r2SCAN+rVV10 predicts that Oᵢ in Sc₂HfSe₄ in Cmmm has a binding energy of one added O atom of 3.33 eV, a volume that one added O atom takes up of 11.2 Å³ and a change of the cell's net moment with one O atom added of 0.00 μB.
r²SCAN predicts that Oᵢ in MgTi₄C₂S in P6̄m2 has a binding energy of one added O atom of 4.92 eV, a volume that one added O atom takes up of 5.3 Å³ and a change of the cell's net moment with one O atom added of 0.00 μB.
r²SCAN predicts that Oᵢ in HfRe in Pm3̄m has a binding energy of one added O atom of 3.50 eV, a volume that one added O atom takes up of 8.6 Å³ and a change of the cell's net moment with one O atom added of 0.00 μB.
r²SCAN gives Oᵢ in ThW₂Al₂₀ in Fd3̄m a binding energy of one added O atom of 3.99 eV, a volume that one added O atom takes up of 6.0 Å³ and a change of the cell's net moment with one O atom added of 0.00 μB.